Computed values

| compound | symmetry | case | theory | result |
|---|---|---|---|---|
| Sn5Ga2Ca4 | No. 10 | - | r2SCAN | real part of the relative permittivity at 633 nm -13; imaginary permittivity ε″ at 633 nm 19 |
| Sn3Y8AsTe4 | No. 166 | 119Sn Mössbauer resonance | r2SCAN+rVV10 | isomeric shift of Sn referred to CaSnO3 or SnO2 1.87 mm/s; quadrupole splitting ΔEQ of Sn -0.10 mm/s; Sn-site Vzz 1.21 ×10²¹ V/m²; electric field gradient asymmetry η at the tin nucleus 0.53 |
| GaZn4 | No. 166 | - | r2SCAN | unscreened Drude plasma energy 10.68 eV; minimum unscreened plasma energy over polarizations 8.90 eV; lowest plasmon energy ħω_pl 12.56 eV; −Re(ε)/Im(ε) at a wavelength of 633 nm 2.0; solar absorptance αs (opaque) 12 %; fraction of daylight transmitted by a 10-nm-thick film 15 % |
| Al2LaCaSi2 | No. 164 | - | r2SCAN | reflectance at 450 nm 42 %; reflectance at 550 nm 41 %; reflectance at 633 nm 47 %; reflectance at 650 nm 46 % |
| RbInAl2Br8 | R-3 | - | r2SCAN | r²SCAN energy gap without spin-orbit interaction 3.94 eV |
| W3UCs2O12 | No. 10 | - | r2SCAN+U | average Bader volume per Cs atom 37.7 Å3; average Bader volume per U atom 15.6 Å3; average Bader volume per W atom 8.8 Å3; average Bader volume per O atom 14.8 Å3 |
| ordered LaOI0.5Cl0.5 | No. 99 | - | r2SCAN | electron effective mass mn* (density of states) 1.1 m0; electron effective density of states (Nc) at 300 K 2.9e+19 per cm³; spacing of the two lowest CBs 0.42 eV; effective mass (holes) 1.1 m0; m*_DOS,h 3.2 m0; VB effective density of states at 300 K 1.4e+20 per cm³ |
| Mn3YSr2O8 | No. 123 | - | r2SCAN+U | Sr-site Vzz 4.53 ×10²¹ V/m²; electric field gradient asymmetry η at the strontium nucleus 0.00; modulus of the strontium nuclear quadrupole coupling e²Qq/h 33.4 MHz; highest zero-field quadrupole resonance frequency of the Sr nuclei 5.57 MHz; Y-site Vzz -1.60 ×10²¹ V/m²; electric field gradient asymmetry η at the yttrium nucleus 0.00 |